Calculated properties

Q: What does MACE-MPA-0 (machine-learned potential) give for Pd₂FeCr₂ in Cmcm, #63 (remark: doubtful: it relaxed to a cell whose proportions differ from the given one's by over 8%)?
A: The transverse acoustic velocity v_T in polycrystalline form is 2.261 km/s and the Debye characteristic temperature from elastic data is 317.4 K.

Q: What does HSE06 give for In4Ga3Sb3As4 in R3m?
A: The ΔE_f is -0.27 eV per atom.

Task: estimate the SCAN result for SiO₂ (silica) in C222₁, #20.
Answer: theoretical band gap 6.24 eV
When SiO2 (quartz, P3121) is measured, the band gap is 9.0 eV (approximate).

Q: What does r2SCAN give for ordered Ga₀.₇₅Al₀.₂₅As₀.₂₅Sb₀.₇₅ in P3m1, #156 (-1% uniaxial strain parallel to [112̄0])?
A: The density of states N(E) averaged over approximately E_F ± 0.2 eV is 0.026 states/eV per atom, the E(ε) − E(0) is 0.780 meV/atom and the uniaxial stress (tension positive) is -0.928 GPa.

Q: What does N12 give for AuCu in Pmma, #51 (remark: without LO-TO splitting)?
A: The highest optical phonon frequency at Γ is 193 cm⁻¹.

Q: What does HISS give for ZrSe₂ (zirconium diselenide) in P2₁/m, #11?
A: The theoretical band gap is 1.64 eV.
Experimentally, ZrSe2 (1T, P-3m1) has a band gap of 1.1 eV.

Q: What does r2SCAN give for LaBaNO in R3m, #160 (+1% (101̄0) biaxial strain)?
A: The V/N is 20.2 Å3/atom.

Q: What does G0W0+BSE give for LaYO₃ (lanthanum yttrium oxide) in P3̄m1, #164?
A: The refractive index at 589 nm including excitonic effects is 2.153.